Simulation summary

We ran r2SCAN meta-GGA on a Ge_As center in orthorhombic As (1 in 24) and found that its density of states within about 0.4 eV of the Fermi energy is 0.149 states/eV per atom.
We ran SevenNet-l3i5 (machine-learned potential) on Cd4HgZnSe3Te3 (Cm, No. 8) and found that its average volume per atom is 32 Å^3/atom.
When ScPdZnAl (F-43m, No. 216) is calculated with DFT (PBE), the formation energy per atom is -0.7 eV per atom.
We ran PET-OMat-S (machine-learned potential) on the (100) facet of LaNi2Ge2 (I4/mmm, No. 139) (8.3 Å film) and found that its surface energy σ is 1.1 J m-2.
We ran DFT (PBEsol) on the (11-20) facet of In2Ga2AlAs5 (R3m, No. 160) (4.1 Å film) and found that its mean nearest-neighbour distance is 2.443 angstrom, its film thickness measured between the outermost atomic centers is 2.824 angstrom and its shortest interatomic distance d_min is 2.396 angstrom.
We ran DFT (PBEsol) on Pd2GeSi (Pmn21, No. 31) and found that its average volume per atom is 15 Å^3/atom.
We ran HSE06@PBE on the (11-20) facet of CdZnS2 (R3m, No. 160) (9.9 Å film) and found that its electron affinity is 3.8 eV.
We ran SevenNet-0 (machine-learned potential) on Ca4As2Se (P-6m2) and found that its average volume per atom is 31 Å^3/atom.
When a N_C center (site 2 of 2) in Si4C3Ge (P-4m2, No. 115) (1 in 12) is calculated with DFT (PBEsol), the lattice parameter a is 3.197 angstrom, the c-axis length is 9.606 angstrom, the average of the 4 shortest interatomic distances from the doping site is 1.945 angstrom and the relative change in volume per atom is -0.596 %.
We ran HSE03 on YScGaAlN4 (P2/m, No. 10) and found that its calculated energy gap is 1.6 eV.
We ran DFT (PBE) on HfTa3WC5 (Cm, No. 8) and found that its lattice parameter a is 5.504 angstrom, its b-axis lattice constant is 3.178 angstrom and its c-axis length is 13.05 angstrom.
When the (010) facet of Ta3CN2 (Amm2, No. 38) (9.2 Å film) is calculated with DFT (PBE), the surface energy σ is 3.1 J m-2.
We ran r2SCAN meta-GGA on a Li_Mg center in Mg2OsH6 (Fm-3m, No. 225) (1 in 16) and found that its total magnetic moment per cell is 1 μ_B and its maximum local spin moment is 0.183 μ_B.
When the (010) facet of WIrO4 (Cmmm, No. 65) (13.5 Å film) is calculated with DFT (PBE), the workfunction is 4.9 eV.
When a Zn_Sb center in Ge2SbGaTe5 (P3m1, No. 156) (1 in 4) is calculated with rev-vdW-DF2, the density of states within about 0.4 eV of the Fermi energy is 0.350 states/eV per atom.
When a Si_C^0 center (4-fold site) in WSiC2 (R3m, No. 160) (28-atom cell) is calculated with optB88-vdW, the density of states within about 0.4 eV of the Fermi energy is 0.442 states/eV per atom.
When the (100) facet of ZrGa3 (I4/mmm, No. 139) (5.8 Å film) is calculated with DFT-LDA (remark: doubtful: it includes the strain energy of another functional's geometry), the surface energy σ is 1.8 J m-2.
When the (11-20) facet of CdSiN2 (R3m, No. 160) (6.3 Å film) is calculated with MACE-MPA-0 (machine-learned potential), the surface energy σ is 0.5 J m-2.
We ran MACE-MPA-0 (machine-learned potential) on Sn8Se7S (Cm) (remark: doubtful: it includes the strain energy of another functional's geometry) and found that its formation energy per atom is -0.4 eV per atom.
When SnSi2CGe2 (Cm) is calculated with DFT (PBE), the average volume per atom is 19 Å^3/atom.
When a C_B center (3-fold site) in Ru2B3 (P63/mmc, No. 194) (5.56% C) is calculated with r2SCAN meta-GGA, the density of states within about 0.4 eV of the Fermi energy is 0.234 states/eV per atom.
When a sheet of HfZrSnSeS5 is calculated with DFT (PBEsol), the calculated energy gap is 0.7 eV.
We ran DFT (PBEsol) on the (010) facet of HfO2 (Pca21, No. 29) (15.1 Å film) and found that its IP is 7.1 eV.
When WTiN2 (P-3m1, No. 164) is calculated with SevenNet-l3i5 (machine-learned potential), the average volume per atom is 10 Å^3/atom.